At the r2SCAN+U level, CuHoO3 (space group #57) shows an E_f of -2.35 eV atom⁻¹.

According to GGA-PBEsol, Ca3Cl3Ge (space group #221) has a calculated density of 2.66 g/cm³, an energy relative to competing phases of 117 meV per atom and a DOS at the Fermi level of 0.53 per eV per atom.

At the r²SCAN level, O6RbTe2 (space group #12) shows a V/N of 15.0 A^3/atom.

According to r²SCAN, In2Pd5Zn2(0001) (space group #164) has a surface energy γ of 0.94 J m⁻².

At the r²SCAN level, BaNdNbVO6 (space group P-421m) shows a calculated density of 6.75 g/cm³ and a DOS at the Fermi level of 0.23 per eV per atom.

According to r²SCAN, Cd3HgNa2Te5 (space group #2) has a modulus of elasticity in shear of 6 GPa and a modulus of elasticity in tension of 16 GPa.

At the r2SCAN+rVV10 level, BiNa3Se3 (space group #217) shows a V/N of 29.9 A^3/atom.

According to r²SCAN, BiLa3 (space group #221) has a modulus of elasticity in shear of 22 GPa and a modulus of elasticity in tension of 56 GPa.

At the HSE06 with spin-orbit coupling where it matters, at 300 K level, rock salt stannous telluride (space group #225) shows a conduction-band DOS effective mass from HSE06 of 0.27 mₑ.

According to r²SCAN, BeGeLi3P3(010) (space group #8) has a surface energy γ of 0.60 J m⁻².

According to r²SCAN, BGaO4Zn (space group #146) has a V/N of 10.6 A^3/atom.

At the r²SCAN level, barium selenite(021) (space group #9) shows a surface energy γ of 0.44 J m⁻².